First-principles data

According to PBE0-D4//rev-vdW-DF2, solid Ga(C13H35N3Si3)Cl (C13H35N3Si3 has SMILES C[Si](C)(C)[N-]CCN(CC[N-][Si](C)(C)C)[Si](C)(C)C) (molecular crystal, SG P21/c, 4 f.u./primitive cell, hypothetical packing modeled on the Al analog) (remark: the same calculation in rev-vdW-DF2 missed its lab check on differences between like compounds) has a magnitude of the static lattice energy (vibrations neglected) of 121.0 kJ/mol, a ΔH_sub(298 K) estimated as ΔE_static − 2RT of 116.1 kJ/mol and a D4 dispersion contribution to the static sublimation energy of 129.0 kJ/mol.

At the rev-vdW-DF2 level, solid In(CH2tBu)(acac)(Me) (CH2tBu has SMILES CC(C)(C)[CH2-]) (molecular crystal, space group P21/c, 4 formula units per primitive cell) (remark: this method missed its lab check on differences between like compounds; this functional's sublimation energies depend on the pseudopotentials) shows a magnitude of the static lattice energy (vibrations neglected) of 109.0 kJ/mol, a sublimation enthalpy ΔH_sub at 298 K of 103.5 kJ/mol, an energy cost of breaking up the lattice into free molecules without geometry relaxation of 126.0 kJ/mol and a single-molecule energy change on optimisation in vacuo from the solid-state geometry of -17.0 kJ/mol.

According to r²SCAN-D4//rev-vdW-DF2, the sublimation Ga3(NMe2)3H6(s) → Ga3(NMe2)3H6(g) (crystalline molecular solid, P21/c symmetry, primitive-cell Z = 4) (remark: the same calculation in rev-vdW-DF2 missed its lab check on differences between like compounds) has a magnitude of the static lattice energy (vibrations neglected) of 89.1 kJ/mol, a sublimation enthalpy ΔH_sub at 298 K of 85.5 kJ/mol and a D4 dispersion contribution to the static sublimation energy of 57.3 kJ/mol.

At the rev-vdW-DF2 level, solid In(Me)3 (molecular crystal, space group R3) (remark: this method missed its lab check on differences between like compounds; this functional's sublimation energies depend on the pseudopotentials) shows a magnitude of the static lattice energy (vibrations neglected) of 64.7 kJ/mol, a sublimation enthalpy ΔH_sub at 298 K of 56.8 kJ/mol, an energy cost of breaking up the lattice into free molecules without geometry relaxation of 68.7 kJ/mol and a single-molecule energy change on optimisation in vacuo from the solid-state geometry of -4.0 kJ/mol.

According to r²SCAN+rVV10//rev-vdW-DF2, solid Co(C6H10O)(C5H5) (C6H10O has SMILES C=CCOCC=C) (crystalline molecular solid, P21/c symmetry, primitive-cell Z = 4) (remark: the same calculation in rev-vdW-DF2 missed its lab check on differences between like compounds) has a magnitude of the static lattice energy (vibrations neglected) of 107.1 kJ/mol and a ΔH_sub(298 K) estimated as ΔE_static − 2RT of 102.1 kJ/mol.

At the PBE0-D4//rev-vdW-DF2 level, solid Zn(Me)2 (crystalline molecular solid, P21/c symmetry, primitive-cell Z = 4) (remark: the same calculation in rev-vdW-DF2 missed its lab check on differences between like compounds) shows a magnitude of the static lattice energy (vibrations neglected) of 44.4 kJ/mol, a sublimation enthalpy ΔH_sub at 298 K of 39.0 kJ/mol and a D4 dispersion contribution to the static sublimation energy of 40.4 kJ/mol.

According to r²SCAN+rVV10//rev-vdW-DF2, solid Dy(iPr-guan)3 (crystalline molecular solid, P-1 symmetry, primitive-cell Z = 2) (remark: the same calculation in rev-vdW-DF2 missed its lab check on differences between like compounds) has a magnitude of the static lattice energy (vibrations neglected) of 159.4 kJ/mol and a sublimation enthalpy ΔH_sub at 298 K of 156.1 kJ/mol.

According to rev-vdW-DF2, the direct conversion of solid W4Cl16S4 into W4Cl16S4 vapor (crystalline molecular solid, P21/c symmetry, primitive-cell Z = 2) (remark: this method missed its lab check on differences between like compounds; this functional's sublimation energies depend on the pseudopotentials) has a magnitude of the static lattice energy (vibrations neglected) of 259.8 kJ/mol, a sublimation enthalpy ΔH_sub at 298 K of 254.4 kJ/mol, an energy cost of breaking up the lattice into free molecules without geometry relaxation of 262.7 kJ/mol and a single-molecule energy change on optimisation in vacuo from the solid-state geometry of -2.9 kJ/mol.

According to r²SCAN-D4//rev-vdW-DF2, the sublimation Zn2(C11H17)2(s) → Zn2(C11H17)2(g) (C11H17 has SMILES CCc1c(C)c(C)[c-](C)c1C) (crystalline molecular solid, P-1 symmetry, primitive-cell Z = 2) (remark: the same calculation in rev-vdW-DF2 missed its lab check on differences between like compounds) has a magnitude of the static lattice energy (vibrations neglected) of 128.7 kJ/mol, a ΔH_sub(298 K) estimated as ΔE_static − 2RT of 123.8 kJ/mol and a D4 dispersion contribution to the static sublimation energy of 89.7 kJ/mol.

According to r²SCAN-D4//rev-vdW-DF2, solid Mo(C10H9)(allyl)(CO)2 (C10H9 has SMILES Cc1cc2cccc[c-]2c1) (crystalline molecular solid, P21/c symmetry, primitive-cell Z = 4) (remark: the same calculation in rev-vdW-DF2 missed its lab check on differences between like compounds) has a magnitude of the static lattice energy (vibrations neglected) of 103.8 kJ/mol, a ΔH_sub(298 K) estimated as ΔE_static − 2RT of 98.8 kJ/mol and a D4 dispersion contribution to the static sublimation energy of 65.4 kJ/mol.

According to r²SCAN-D4//rev-vdW-DF2, solid Zn(tBu)2 (molecular solid crystallizing in Pnma with 4 formula units in the primitive cell) (remark: the same calculation in rev-vdW-DF2 missed its lab check on differences between like compounds) has a magnitude of the static lattice energy (vibrations neglected) of 72.1 kJ/mol, a sublimation enthalpy ΔH_sub at 298 K of 67.8 kJ/mol and a D4 dispersion contribution to the static sublimation energy of 43.9 kJ/mol.

At the r²SCAN+rVV10//rev-vdW-DF2 level, solid Pr(C5HMe4)3 (C5HMe4 has SMILES Cc1c(C)c(C)[cH-]c1C) (crystalline molecular solid, R-3 symmetry, primitive-cell Z = 2) (remark: the same calculation in rev-vdW-DF2 missed its lab check on differences between like compounds) shows a magnitude of the static lattice energy (vibrations neglected) of 160.3 kJ/mol and a sublimation enthalpy ΔH_sub at 298 K of 156.0 kJ/mol.